Calculated properties

Formula & Space group & Theory & Volume [Å³ per atom] \\
\hline
hexagonal Zn$_{5}$Ag & P$\bar{6}$2m & r²SCAN & 15 \\